{"compound": "BaSrAgGe", "space_group": "R3m", "method": "PET-MAD-S 1.6 (machine-learned potential)", "V/N [Å^3/atom]": 39.0}
{"compound": "A15 triniobium tin", "system": "ε_[111] = -1%, uniaxial", "method": "MACE-MPA-0 (machine-learned potential)", "remark": "without LO-TO splitting", "highest phonon wavenumber at q = 0 (without LO–TO splitting) [cm⁻¹]": 151}
{"compound": "Ti3Co2Cu", "space_group": "P4/mmm", "method": "PBEsol+SOC", "average DOS within approximately ±0.4 eV of the Fermi level [states/eV per atom]": 1.239, "largest atomic spin magnetic moment [Bohr magnetons]": 0.446, "maximum absolute site-resolved orbital moment m_orb [Bohr magnetons]": 0.022}
{"compound": "galena (lead(II) sulfide)", "method": "DFT (PBEsol)", "a-axis lattice constant [angstrom]": 5.902, "ρ_calc [g/cc]": 7.731, "average nearest-neighbor distance [angstrom]": 2.951, "mean interatomic distance between lead and its 6 nearest neighbouring atoms [angstrom]": 2.951, "experiment": "a = 5.936 Å (galena), density = 7.5 g/cm³ (cubic)"}
{"compound": "LiSr2AgO4", "space_group": "P4/mmm", "method": "HSE06 hybrid DFT", "computed bandgap energy [eV]": 2.13}
{"compound": "Pb6SiO8", "space_group": "F-43m", "method": "r2SCAN meta-GGA", "ρ_calc [g/cc]": 7.705, "average nearest-neighbor distance [angstrom]": 1.999, "a-axis lattice constant [angstrom]": 10.64, "mean interatomic distance between lead and its 2 nearest neighbouring atoms [angstrom]": 2.173}
{"compound": "RbBe3ZnPAs2", "space_group": "Pmm2", "method": "PET-OMAD-S (machine-learned potential)", "V/N [Å^3/atom]": 17.9}
{"compound": "CaZn3O4", "space_group": "P-4m2", "method": "DFT (PBEsol)", "remark": "doubtful", "one-third of the trace of the high-frequency dielectric tensor": 4.562, "n_avg (long-wavelength limit, mean over directions)": 2.136}